{"compound": "beta-silicon nitride", "system": "Al-on-Si substitution paired with a C-on-Si substitution, net magnetization 1 μB (q = -2), 0 μB (q = -3)", "method": "DD-r2SCAN", "remark": "the pair isn't bound at some charges", "(2-/3-) triple acceptor level above the valence band [eV]": 5.34, "(2-/3-) triple acceptor level below the conduction band [eV]": 1.61}
{"compound": "CdMg3Te4", "space_group": "P-43m, no. 215", "system": "Cr-on-Cd substitution, alloy with ordered site occupancies", "method": "r2SCAN+rVV10 with HSE06 band edges", "remark": "spin-orbit coupling matters here, and is left out; less sure for a partly filled d or f shell; the host's gap may be too narrow; this method missed its lab check", "(+/0) donor level above the valence band [eV]": 0.66, "(+/0) donor level below the conduction band [eV]": 2.09, "(0/-) acceptor level above the valence band [eV]": 1.85, "(0/-) acceptor level below the conduction band [eV]": 0.91}
{"compound": "interstitial Si inside the layer in free-standing monolayer WSi2N4", "method": "r2SCAN+rVV10", "remark": "the same atoms are lower as another defect; such values missed their lab check", "(+/0) donor level above the valence band [eV]": 0.42, "(+/0) donor level below the conduction band [eV]": 1.82, "vacuum-aligned ε(+1/0) [eV]": -4.80, "(0/-) acceptor level above the valence band [eV]": 2.17, "(0/-) acceptor level below the conduction band [eV]": 0.08, "vacuum-aligned ε(0/-1) [eV]": -3.05}
{"compound": "Mn adsorbed on free-standing single-layer 2H-MoS2", "method": "r2SCAN+rVV10 + SOC", "remark": "such values missed their lab check", "(2+/+) double donor level above the valence band [eV]": -0.44, "(2+/+) double donor level below the conduction band [eV]": 2.17, "vacuum-aligned ε(+2/+1) [eV]": -6.56, "(+/0) donor level above the valence band [eV]": 1.28, "(+/0) donor level below the conduction band [eV]": 0.45, "vacuum-aligned ε(+1/0) [eV]": -4.84}
{"compound": "Ge interstitial in a-AlN", "system": "most stable site in each amorphous cell, cell-averaged", "method": "PBEsol on r2SCAN geometries", "remark": "not checked against measurements; a learned potential made the glass", "(2+/0) transition level above the valence band [eV]": 1.12}
{"compound": "W interstitial in a-SiO2", "system": "most stable site in each amorphous cell, cell-averaged", "method": "PBEsol on r2SCAN geometries", "remark": "not checked against measurements; a learned potential made the glass; this method may prefer other sites", "(3+/2+) triple donor level above the valence band [eV]": 0.72, "(2+/+) double donor level above the valence band [eV]": 1.23, "(+/0) donor level above the valence band [eV]": 2.78}
{"compound": "cubic Y2O3", "space_group": "Ia-3", "system": "Al on Y's site next to F on O's site, in its lowest form at each charge", "method": "HSE06 hybrid DFT", "remark": "not checked against measurements", "(+/0) donor level above the valence band [eV]": 5.01, "pressure dependence of the (+1/0) level above E_V, d(E_T − E_V)/dP [meV/GPa]": 17, "∂(E_CBM − ε(+1/0))/∂P [meV/GPa]": 12}
{"compound": "As2Se3", "space_group": "C2/m", "system": "Ca on As's site, on the 4i site with 6 Se neighbours at a mean 2.68 Å", "method": "HSE06 + a hydrogenic model with r2SCAN's band mass", "remark": "this method missed its lab check", "(0/-) acceptor level above the valence band [eV]": 0.00, "(0/-) acceptor level below the conduction band [eV]": 1.02}
{"compound": "luzonite Ga3AlAs4", "space_group": "P-43m", "system": "Ag on Ga's site, an ordered alloy", "method": "HSE06 hybrid DFT", "remark": "less sure for a partly filled d or f shell", "(0/-) acceptor level above the valence band [eV]": 0.38, "(0/-) acceptor level below the conduction band [eV]": 1.30, "(-/2-) double acceptor level above the valence band [eV]": 0.75, "(-/2-) double acceptor level below the conduction band [eV]": 0.92}
{"compound": "ZnMgSe2", "space_group": "P-4m2, no. 115", "system": "Bi-on-Zn substitution, alloy with ordered site occupancies", "method": "HSE06 hybrid DFT", "remark": "spin-orbit coupling matters here, and is left out; the host's gap may be too narrow", "(+/0) donor level above the valence band [eV]": 2.24, "(+/0) donor level below the conduction band [eV]": 0.71, "(0/-) acceptor level above the valence band [eV]": 2.65, "(0/-) acceptor level below the conduction band [eV]": 0.29}
{"compound": "HfZrO4", "space_group": "Pc", "system": "vacancy of O next to a vacancy of Zr, on the O site with 1 Hf + 2 Zr neighbours at a mean 2.11 Å, net spin 0 μB at charge 0 and 1 μB at charge -1", "method": "HISS", "remark": "one charge is never the lowest (negative U); this method missed its lab check", "(0/-) acceptor level above the valence band [eV]": 2.21, "(0/-) acceptor level below the conduction band [eV]": 4.29}
{"compound": "Ni interstitial in a-MgAl2O4", "system": "most stable site in each amorphous cell, cell-averaged", "method": "PBEsol on r2SCAN geometries", "remark": "not checked against measurements; a learned potential made the glass; charge or spin leaves the guest in some cells; inside a band", "(3+/2+) triple donor level above the valence band [eV]": -0.57}
{"compound": "AlGaSb2", "space_group": "P-4m2, no. 115", "system": "Ti-on-Ga substitution, alloy with ordered site occupancies", "method": "HSE06 hybrid DFT", "remark": "spin-orbit coupling matters here, and is left out; less sure for a partly filled d or f shell; this method missed its lab check", "(0/-) acceptor level above the valence band [eV]": 0.71, "(0/-) acceptor level below the conduction band [eV]": 0.38}
{"compound": "CdTe (cadmium telluride)", "system": "Ru-on-Cd substitution", "method": "HSE06 hybrid DFT", "remark": "spin-orbit coupling matters here, and is left out; less sure for a partly filled d or f shell; a charge may not be stable", "(2+/+) double donor level above the valence band [eV]": 0.15, "(2+/+) double donor level below the conduction band [eV]": 1.42}
{"compound": "α-alumina", "system": "Mo interstitial, net magnetization 2 μB (q = +4), 3 μB (q = +3)", "method": "DD-r2SCAN", "remark": "the same atoms are lower as another defect; an unsure charge correction", "(4+/3+) transition level above the valence band [eV]": 2.26, "(4+/3+) transition level below the conduction band [eV]": 7.89}
{"compound": "β-Ga2O3", "space_group": "C2/m", "system": "Be on Ga's site next to S on O's site, in its lowest form at each charge", "method": "DD-r2SCAN", "remark": "not checked against measurements", "(+/-) transition level above the valence band [eV]": 2.74, "pressure dependence of the (+1/-1) level above E_V, d(E_T − E_V)/dP [meV/GPa]": 4, "∂(E_CBM − ε(+1/-1))/∂P [meV/GPa]": 40}
{"compound": "4H-silicon carbide", "system": "C-on-Si antisite defect paired with a Cl-on-C substitution, lowest-energy configuration for each charge state", "method": "HSE06 hybrid DFT", "remark": "its two charges lie on unlike sites or axes; not checked against measurements", "(3+/2+) triple donor level above the valence band [eV]": 0.90, "pressure dependence of the (+3/+2) level above E_V, d(E_T − E_V)/dP [meV/GPa]": 2, "∂(E_CBM − ε(+3/+2))/∂P [meV/GPa]": 1}
{"compound": "WO3", "space_group": "P21/c", "system": "Au on W's site", "method": "r2SCAN with HSE06 band edges", "remark": "spin-orbit coupling matters here, and is left out; less sure for a partly filled d or f shell; the host's gap is unsure", "(0/-) acceptor level above the valence band [eV]": 1.43, "(0/-) acceptor level below the conduction band [eV]": 1.68, "(-/3-) transition level above the valence band [eV]": 1.88, "(-/3-) transition level below the conduction band [eV]": 1.23}
{"compound": "α-quartz SiO2", "space_group": "P3221", "system": "P on Si's site next to Sn on Si's site, net spin 0 μB at charge +1 and 1 μB at charge 0", "method": "DD-r2SCAN", "(+/0) donor level above the valence band [eV]": 6.66, "(+/0) donor level below the conduction band [eV]": 3.92}
{"compound": "GaAs (gallium arsenide)", "system": "Sn-on-Ga substitution paired with an As monovacancy, net magnetization 0 μB (q = +2), 1 μB (q = +1)", "method": "HSE06 hybrid DFT", "remark": "one charge is never the lowest (negative U)", "(2+/+) double donor level above the valence band [eV]": 0.72, "(2+/+) double donor level below the conduction band [eV]": 0.63}
{"compound": "ZnO (zinc oxide)", "system": "As-on-Zn substitution, net magnetization 0 μB (q = +3), 1 μB (q = +2)", "method": "r2SCAN meta-GGA", "remark": "one charge is never the lowest (negative U); this method missed its lab check", "(3+/2+) triple donor level above the valence band [eV]": 1.04, "(3+/2+) triple donor level below the conduction band [eV]": 0.22}
{"compound": "rutile germanium dioxide", "system": "Fe-on-Ge substitution, net magnetization 3 μB (q = +1), 2 μB (q = 0)", "method": "HISS", "remark": "this method missed its lab check", "(+/0) donor level above the valence band [eV]": 0.34, "(+/0) donor level below the conduction band [eV]": 4.70}
{"compound": "C40 molybdenum disilicide", "system": "Au interstitial", "method": "HSE06 hybrid DFT", "remark": "an unsure finite-size correction; a lower state may be missing; spin-orbit coupling matters here, and is left out; less sure for a partly filled d or f shell; this method missed its lab check", "(+/-) transition level above the valence band [eV]": 0.41, "(+/-) transition level below the conduction band [eV]": 0.13}
{"compound": "wurtzite AlN", "space_group": "P63mc", "system": "vanadium (V, which isn't a vacancy) on Al's site, net spin 0 μB at charge +2 and 1 μB at charge +1", "method": "r2SCAN meta-GGA", "remark": "this method missed its lab check", "(2+/+) double donor level above the valence band [eV]": 1.17, "(2+/+) double donor level below the conduction band [eV]": 3.74}
{"compound": "Se-site CO substitutional in a freestanding trigonal-prismatic (2H) WSe2 monolayer", "method": "dielectric-dependent range-separated hybrid r2SCAN", "remark": "a charge is only barely stable; such values missed their lab check", "(+/0) donor level above the valence band [eV]": 0.12, "(+/0) donor level below the conduction band [eV]": 2.45, "vacuum-aligned ε(+1/0) [eV]": -5.64}
{"compound": "monoclinic zirconia", "system": "Y-on-Zr substitution, net magnetization 1 μB (q = 0), 0 μB (q = -1)", "method": "HISS", "remark": "the same atoms are lower as another defect; the host itself traps this carrier about as well; this method missed its lab check", "(0/-) acceptor level above the valence band [eV]": 1.05, "(0/-) acceptor level below the conduction band [eV]": 5.08}
{"compound": "wurtzite beryllium oxide", "system": "Li-on-Be substitution paired with an O monovacancy, lowest-energy configuration for each charge state", "method": "DD-r2SCAN", "remark": "not checked against measurements", "(0/-) acceptor level above the valence band [eV]": 6.25, "pressure dependence of the (0/-1) level above E_V, d(E_T − E_V)/dP [meV/GPa]": -11, "∂(E_CBM − ε(0/-1))/∂P [meV/GPa]": 61}
{"compound": "Al8SbAs7", "space_group": "F-43m, no. 216", "system": "Re-on-Al substitution, ordered alloy, 16e site, 3 As + 1 Sb neighbours at a mean 2.49 Å", "method": "DD-RSH-CAM", "remark": "spin-orbit coupling matters here, and is left out; less sure for a partly filled d or f shell", "(+/0) donor level above the valence band [eV]": 0.69, "(+/0) donor level below the conduction band [eV]": 1.09}
{"compound": "GaN (gallium nitride)", "system": "Cd-on-Ga substitution paired with a Mn-on-Ga substitution, lowest-energy configuration for each charge state", "method": "DD-r2SCAN", "remark": "not checked against measurements", "(+/0) donor level above the valence band [eV]": 1.05, "pressure dependence of the (+1/0) level above E_V, d(E_T − E_V)/dP [meV/GPa]": 5, "∂(E_CBM − ε(+1/0))/∂P [meV/GPa]": 32}
{"compound": "Si2CN4 (silicon carbodiimide nitride)", "space_group": "Aea2, no. 41", "system": "Fe-on-C substitution", "method": "r2SCAN with HSE06 band edges", "remark": "less sure for a partly filled d or f shell; an unsure finite-size correction; the carriers may be the host's own; a charge may not be stable; the host's gap may be too narrow; this method missed its lab check", "(2-/3-) triple acceptor level above the valence band [eV]": 4.54, "(2-/3-) triple acceptor level below the conduction band [eV]": 1.23}
{"compound": "α-molybdenum ditelluride", "system": "Mn interstitial", "method": "HSE06 hybrid DFT", "remark": "a lower state may be missing; less sure for a partly filled d or f shell; this method missed its lab check", "(+/0) donor level above the valence band [eV]": 0.44, "(+/0) donor level below the conduction band [eV]": 0.77, "(0/-) acceptor level above the valence band [eV]": 1.04, "(0/-) acceptor level below the conduction band [eV]": 0.16}
{"compound": "Zn3MgSe4", "space_group": "P-43m, no. 215", "system": "Gd-on-Zn substitution, alloy with ordered site occupancies", "method": "DD-RSH-CAM + a hydrogenic model with r2SCAN's band mass", "remark": "this method missed its lab check; 4f levels left out", "(+/0) donor level above the valence band [eV]": 3.34, "(+/0) donor level below the conduction band [eV]": 0.03}